Computed values

Co2N in Pnnm / LDA / heat of formation: -0.24 eV per atom
Ta4BC in P4/mbm / r2SCAN+rVV10 / heat of formation: -0.41 eV per atom
La2Ir4GaSn3 in P-4m2 / SevenNet-0 (machine-learned potential) / heat of formation: -0.64 eV per atom
ordered inverse spinel Mg2TiO4 / PBEsol / heat of formation: -3.00 eV per atom; vs lab value: Mg2TiO4 (Fd-3m): formation enthalpy = -2164 kJ/mol (298 K)
Sr3Bi2Se4Te2 in R-3m / SevenNet-l3i5+D3(BJ) (machine-learned potential) / heat of formation: -1.29 eV per atom
Sb5Se4 in I4/m / TM (remark: doubtful: it includes the strain energy of another functional's geometry) / heat of formation: 0.00 eV per atom
MoIr in Pmma / r2SCAN / heat of formation: -0.33 eV per atom
MgZnPbCrO6 in R3 / HSE06 (remark: doubtful: it includes the strain energy of another functional's geometry) / heat of formation: -1.47 eV per atom
HfZrTaNbSn2 in Ama2 / rev-vdW-DF2 (remark: doubtful: it includes the strain energy of another functional's geometry) / heat of formation: -0.33 eV per atom
HgGa2Te2Se2 in P1 / SevenNet-l3i5 (machine-learned potential) / heat of formation: -0.40 eV per atom
CrCo3 in Pmmn / MACE-MPA-0 (machine-learned potential) / heat of formation: 0.03 eV per atom
RuGe2 in Cmce / vdW-DF2 (remark: doubtful: it includes the strain energy of another functional's geometry) / heat of formation: 0.22 eV per atom
PbGeO4 in Cmmm / PBEsol / heat of formation: -1.26 eV per atom
MgTi3Ir4 in R-3m / rMS-RPBEl (remark: doubtful: it includes the strain energy of another functional's geometry) / heat of formation: -0.77 eV per atom
In2CuAu3Sn3 in P3m1 / PBEsol / heat of formation: -0.14 eV per atom
Fe2PtAl3 in P4/mmm / r2SCAN / heat of formation: -0.45 eV per atom
Ir5Co7 in P3m1 / LDA (remark: not the ground state; doubtful: it includes the strain energy of another functional's geometry) / heat of formation: 0.08 eV per atom
Mn3CoNi12 in P4/mmm / r2SCAN / heat of formation: -0.16 eV per atom
CaGa2S4 in I422 / r2SCAN / heat of formation: -1.28 eV per atom
Li9NTe3 in Pm-3m / LAK / heat of formation: -0.85 eV per atom
ordered Sn0.25Ge0.75S in Pmmm / MS2 (remark: doubtful: it includes the strain energy of another functional's geometry) / heat of formation: -0.19 eV per atom
BaMgO2 in P4/nmm / BEEF-vdW / heat of formation: -2.71 eV per atom
Nb2V2Cr6CoNi in P2/m / PBEsol / heat of formation: -0.02 eV per atom
Ba2SrAl2SnS9 in P-3m1 / optB88-vdW (remark: doubtful: it includes the strain energy of another functional's geometry) / heat of formation: -1.44 eV per atom
MnCo2Al2Ga2 in F222 / PET-OMat-S (machine-learned potential) / heat of formation: -0.34 eV per atom
VZr2Pt2S10 in P-3m1 / r2SCAN+D3(BJ) / heat of formation: -1.13 eV per atom
CuAl6Sb2 in P-62m / PET-OMat-S (machine-learned potential) / heat of formation: 0.10 eV per atom
Ni7Ge in P-6m2 / r2SCAN (remark: doubtful) / heat of formation: -0.07 eV per atom
MnPt7 in I4/mmm / PET-OMat-S (machine-learned potential) / heat of formation: -0.20 eV per atom
V15Fe in Cmmm / PET-OMat-S (machine-learned potential) / heat of formation: -0.04 eV per atom
BaSr2Zn4 in Immm / HSE06 / heat of formation: -0.16 eV per atom
LaLuCu2O6 in R32 / SCAN (remark: doubtful: it includes the strain energy of another functional's geometry) / heat of formation: -2.25 eV per atom